WC gives tetragonal Ti3Co5Al2 intermetallic (P4/mmm) a density of states within about 0.2 eV of the Fermi level of 0.724 states/eV per atom, a spin polarisation near the Fermi level of 12.78 % and a largest spin moment on one atom of 0.886 μB. PBEsol gives TiAg (P4/mmm) a density of states within about 0.2 eV of the Fermi level of 1.199 states/eV per atom, a mean Fermi velocity of 3.931 10⁵ m/s, a shear modulus (Hill average) of 40.17 GPa, a Young's modulus (Hill average) of 109.1 GPa, an elastic constant C11 of 158.1 GPa and an elastic constant C12 of 113.4 GPa. HSE06 predicts that hexagonal CeCu2Al3 intermetallic (P6/mmm) has a density of states within about 0.2 eV of the Fermi level of 0.233 states/eV per atom, a spin polarisation near the Fermi level of 3.41 % and a largest spin moment on one atom of 0.985 μB. LAK predicts that Ta2Mo3C2N3 (P3m1) has a density of states within about 0.2 eV of the Fermi level of 0.187 states/eV per atom. mBEEF predicts that orthorhombic Fe5CoPt4 intermetallic (Cmmm) has a density of states within about 0.2 eV of the Fermi level of 0.726 states/eV per atom, a spin polarisation near the Fermi level of -55.98 % and a largest spin moment on one atom of 3.179 μB. r2SCAN gives cubic Nb6MnMg intermetallic (Pm-3) (-2.4% uniaxial strain along [111], other dimensions held) a density of states within about 0.2 eV of the Fermi level of 0.672 states/eV per atom, an energy relative to the unstrained cell of 6.481 meV/atom and a uniaxial stress, positive in tension of -5.231 GPa. r2SCAN gives tetragonal Ir3Pt2Al5 intermetallic (P4/mmm) (+2% biaxial strain in the (001) plane) a density of states within about 0.2 eV of the Fermi level of 0.267 states/eV per atom and a mean in-plane stress, positive in tension of 2.100 GPa. optB88-vdW predicts that tetragonal Co3Pd2 intermetallic (P4/mmm) has a density of states within about 0.2 eV of the Fermi level of 1.229 states/eV per atom, a spin polarisation near the Fermi level of -74.37 % and a largest spin moment on one atom of 1.859 μB. HSE06 gives gamma''-Ni3Nb (I4/mmm) (+1.5% biaxial strain in the (001) plane) a density of states within about 0.2 eV of the Fermi level of 0.286 states/eV per atom and a mean Fermi velocity of 6.030 10⁵ m/s. N12 predicts that K2ZrTaO6 (Fm-3m) has a density of states within about 0.2 eV of the Fermi level of 0.537 states/eV per atom, a shear modulus (Hill average) of 96.19 GPa, a Young's modulus (Hill average) of 242.2 GPa, an elastic constant C11 of 364.0 GPa, an elastic constant C12 of 69.51 GPa and an elastic constant C44 of 71.85 GPa. LDA gives InGaSb2 (R-3m) a density of states within about 0.2 eV of the Fermi level of 0.560 states/eV per atom and a mean Fermi velocity of 9.216 10⁵ m/s. mBEEF predicts that tetragonal MnSn2 intermetallic (I4/mcm) has a density of states within about 0.2 eV of the Fermi level of 0.680 states/eV per atom, a spin polarisation near the Fermi level of -39.34 % and a largest spin moment on one atom of 3.695 μB. In experiments on it, the ordered moment is 2.3 μB (tetragonal, for Mn, neutron diffraction). PBEsol predicts that tetragonal Mg4PbP2Bi2 (P4/mmm) (remark: doubtful: the average over energy may be far from the value at the Fermi level itself, and can even change the other way) has a density of states within about 0.2 eV of the Fermi level of 0.616 states/eV per atom. HSE06 gives monoclinic Hf4Pd3Au intermetallic (Pm) a density of states within about 0.2 eV of the Fermi level of 0.521 states/eV per atom. vdW-DF2 gives body-centered cubic Ti a density of states within about 0.2 eV of the Fermi level of 2.414 states/eV per atom and a mean Fermi velocity of 2.871 10⁵ m/s. rev-vdW-DF2 predicts that monoclinic TaHf2S4Se2 (Cm) (on the lattice of Hf2VS4Se2) has a density of states within about 0.2 eV of the Fermi level of 0.304 states/eV per atom. GAM gives Hg2Mn2STe3 (Pmmm) a density of states within about 0.2 eV of the Fermi level of 0.314 states/eV per atom, a spin polarisation near the Fermi level of 21.13 % and a largest spin moment on one atom of 4.548 μB. LDA gives monoclinic La4SbP2Te (P2/m) a density of states within about 0.2 eV of the Fermi level of 0.302 states/eV per atom. rVV10 predicts that 2H-TaTe2 (P63/mmc) has a density of states within about 0.2 eV of the Fermi level of 1.000 states/eV per atom. r2SCAN gives TiMoS4 (P-6m2) (-1% biaxial strain in the (0001) plane) a density of states within about 0.2 eV of the Fermi level of 0.240 states/eV per atom. LDA predicts that NiPt2Cu3 (Pmmm) has a density of states within about 0.2 eV of the Fermi level of 0.891 states/eV per atom, a spin polarisation near the Fermi level of -27.63 % and a largest spin moment on one atom of 0.546 μB. WC predicts that CdCrRh2 (P4/mmm) has a density of states within about 0.2 eV of the Fermi level of 0.862 states/eV per atom and a mean Fermi velocity of 3.974 10⁵ m/s. LDA gives monoclinic Sn2TaS2Se4 (C2/m) a density of states within about 0.2 eV of the Fermi level of 0.224 states/eV per atom. WC predicts that hexagonal Cr3Ge (chromium germanide) (P63/mmc) has a density of states within about 0.2 eV of the Fermi level of 0.946 states/eV per atom. HSE06 predicts that trigonal AgCo4Ni3 intermetallic (P3m1) (remark: doubtful: the run may have ended in a false, metastable or unconverged electronic or spin state) has a density of states within about 0.2 eV of the Fermi level of 0.252 states/eV per atom, a spin polarisation near the Fermi level of -16.86 % and a largest spin moment on one atom of 2.156 μB. v2-sregTM predicts that tetragonal FeNi5As (iron nickel arsenide) (P4/mmm) (at 7.5 GPa) has a density of states within about 0.2 eV of the Fermi level of 0.432 states/eV per atom, a spin polarisation near the Fermi level of -15.00 % and a largest spin moment on one atom of 3.071 μB. r2SCAN gives tetragonal Nb4C5 (niobium carbide) (I4/m) (on the lattice of Nb4N5) a density of states within about 0.2 eV of the Fermi level of 0.378 states/eV per atom. PBEsol gives trigonal NiPt4Al5 intermetallic (P3m1) (on the lattice of NiAg4Al5) a density of states within about 0.2 eV of the Fermi level of 0.452 states/eV per atom. PBEsol gives tetragonal Ag5Li3 intermetallic (P4/mmm) (at 9 GPa) a density of states within about 0.2 eV of the Fermi level of 0.319 states/eV per atom. r2SCAN+rVV10 predicts that orthorhombic TaMo3Ni2Co2 intermetallic (Fmm2) has a density of states within about 0.2 eV of the Fermi level of 0.716 states/eV per atom. r2SCAN gives Ta4FeZn (P4/mmm) a density of states within about 0.2 eV of the Fermi level of 0.871 states/eV per atom. r2SCAN gives rhombohedral TiTaCo3Cu intermetallic (R3m) a density of states within about 0.2 eV of the Fermi level of 1.132 states/eV per atom.